DFT results

hybrid DFT (HSE06) run on Ba3Tm2O5Cl2 (I4/mmm) finished: calculated electronic gap between occupied and empty levels = 5.038 eV, largest local magnetic moment (spin contribution) = 1.958 μB